First-principles data

According to GGA-PBEsol, Li9Sb2As (#71) has a hole effective mass (harmonic mean over directions) of 0.297 mₑ, a GH of 29.54 GPa, a VRH Young's modulus of 69.12 GPa, a highest phonon frequency at q = 0 for the cell used in the calculation of 431.5 cm-1, a ΔH_mix relative to Li3Sb (Fm-3m) and Li3As (Fm-3m) of 4.767 meV atom⁻¹ and a νH of 0.170.
At the r²SCAN level, CaSiO3 (#63) shows a hole effective mass (harmonic mean over directions) of 1.130 mₑ, a GH of 151.0 GPa, a VRH Young's modulus of 366.1 GPa, a νH of 0.212, a polycrystalline P-wave velocity of 10.01 km/s and an isotropic aggregate VS of 6.049 km/s. Experimentally, CaSiO3 (wollastonite, P-1) has a longitudinal speed of sound of 7.48 km/s and a transverse speed of sound of 4.26 km/s.
According to r²SCAN+rVV10, AgBSe2 (P-1) has a hole effective mass (harmonic mean over directions) of 0.674 mₑ.
At the LDA level, K2CdSnS4 (C2) shows a hole effective mass (harmonic mean over directions) of 0.868 mₑ.
At the SCAN level, ordered In0.5Al0.5P0.5Sb0.5 (#9) shows a hole effective mass (harmonic mean over directions) of 0.176 mₑ.
According to LDA, ordered Ba0.5Ca0.5B2F8 (#12) (remark: doubtful) has a hole effective mass (harmonic mean over directions) of 3.422 mₑ.
According to r²SCAN+rVV10, Ba3Zn2NiO6 (#5) has a hole effective mass (harmonic mean over directions) of 2.181 mₑ, a largest local spin magnetic moment μ_spin of 1.552 μ_B and a ΔH_mix relative to BaZnO2 (P3121) and BaNiO2 (P3121) of 7.939 meV atom⁻¹.
At the LDA level, Cu2ZrS3 (P21/m) shows a hole effective mass (harmonic mean over directions) of 0.938 mₑ.
According to SCAN, Ti4Fe3RuAl8 (P-43m) has a hole effective mass (harmonic mean over directions) of 0.731 mₑ.
At the r²SCAN level, KBiSe2 (#160) shows a hole effective mass (harmonic mean over directions) of 1.265 mₑ.
According to rVV10, UO2F2 (#166) has a hole effective mass (harmonic mean over directions) of 4.793 mₑ.
According to rev-vdW-DF2, TaSe2H (#160) has a hole effective mass (harmonic mean over directions) of 1.126 mₑ.
According to r²SCAN, Ag2CdO4 (#88) (remark: doubtful) has a hole effective mass (harmonic mean over directions) of 1.999 mₑ.
According to r²SCAN, YTaIr2Sb2 (#31) has a hole effective mass (harmonic mean over directions) of 0.473 mₑ.
According to rVV10, HfP2O6F2 (#164) (remark: doubtful) has a hole effective mass (harmonic mean over directions) of 2.251 mₑ.
At the rVV10 level, LiCrBr4 (#10) shows a hole effective mass (harmonic mean over directions) of 1.373 mₑ, a GH of 12.39 GPa, a VRH Young's modulus of 31.35 GPa, a largest local spin magnetic moment μ_spin of 2.888 μ_B and a νH of 0.265.
At the r²SCAN+rVV10 level, a sheet of BaBi2O4 (R-3m) (2 layers) shows a hole effective mass (harmonic mean over directions) of 0.802 mₑ.
According to GGA-PBEsol, Sc5CuS8 (#216) has a hole effective mass (harmonic mean over directions) of 0.967 mₑ.
According to LDA, CdInGaGeN4 (#82) has a hole effective mass (harmonic mean over directions) of 0.216 mₑ.
At the HLE16 level, a nanosheet of Sn2ZnO3 (#31) (2 layers thick) shows a hole effective mass (harmonic mean over directions) of 1.980 mₑ.
At the mBJ level, GaGeO3 (#162) shows a hole effective mass (harmonic mean over directions) of 1.057 mₑ.
According to WC, Y4N2STe2 (C2/m) has a hole effective mass (harmonic mean over directions) of 0.322 mₑ.
According to GLLB-SC, Mg3CdHgSeTe4 (P1) has a hole effective mass (harmonic mean over directions) of 0.420 mₑ.
At the r²SCAN level, PbSnSSe (#11) (remark: doubtful) shows a hole effective mass (harmonic mean over directions) of 0.151 mₑ.
At the MN15-L level, BaO3 (Aea2) shows a hole effective mass (harmonic mean over directions) of 2.369 mₑ.
At the WC level, CsTl2H3F6 (#12) (remark: doubtful) shows a hole effective mass (harmonic mean over directions) of 2.671 mₑ.
According to v2-sregTM, ordered Hf0.75Zr0.25Se2 (#166) has a hole effective mass (harmonic mean over directions) of 0.275 mₑ.
According to r²SCAN+rVV10, a nanosheet of MnC2O6 (#148) (4 layers thick) (remark: doubtful: the result may have an error that comes from the set-up or the analysis) has a hole effective mass (harmonic mean over directions) of 1.461 mₑ.
According to r²SCAN, Pb2CdS2Se (P1) (remark: doubtful) has a hole effective mass (harmonic mean over directions) of 0.526 mₑ.
At the GGA-PBEsol level, ordered Cs0.5Rb0.5MgP (#99) shows a hole effective mass (harmonic mean over directions) of 0.735 mₑ and a ΔH_mix relative to CsMgP (P4/nmm) and RbMgP (P4/nmm) of 3.715 meV atom⁻¹.
At the HSE06 level, CaZrAsPO8 (#8) (remark: doubtful) shows a hole effective mass (harmonic mean over directions) of 3.267 mₑ.
According to GGA-PBEsol, PbZr3O7 (#11) has a hole effective mass (harmonic mean over directions) of 2.142 mₑ.